{"formula": "double perovskite Ba2NiMoO6", "sg": "Fm-3m", "case": "(110) surface, on: anion", "xc": "r2SCAN+U", "adsorption energy of H on an anion [eV]": -1.05}
{"formula": "(010)-oriented CaBi₆V₄O₂₀ surface", "sg": "P1̄", "case": "on: anion, u: V 3", "xc": "r2SCAN+U with 3 eV on V", "adsorption energy of H on an anion [eV]": -0.69}
{"formula": "La5V2O12", "sg": "C2", "case": "(10-1) surface", "xc": "r2SCAN+U", "adsorption energy of H on an anion [eV]": -0.65}
{"formula": "V2Mo2O11", "sg": "R-3m", "case": "(0001) surface", "xc": "r2SCAN+U", "adsorption energy of H on an anion [eV]": -1.04}
{"formula": "(100)-oriented orthorhombic bismuth chromite surface", "xc": "r2SCAN+U", "adsorption energy of H on an anion [eV]": -0.48}
{"formula": "(111)-oriented murdochite-type Mg₆MnO₈ surface", "case": "on: anion", "xc": "r2SCAN meta-GGA", "adsorption energy of H on an anion [eV]": -1.57}
{"formula": "Mo2O3", "sg": "R-3c", "case": "(01-12) surface, on: anion", "xc": "r2SCAN+U", "adsorption energy of H on an anion [eV]": 0.07}
{"formula": "(120)-oriented ZnNi₉O₁₀ surface", "sg": "P1̄", "case": "on: anion, u: Ni 5.5", "xc": "r2SCAN+U with 5.5 eV on Ni", "adsorption energy of H on an anion [eV]": 1.05}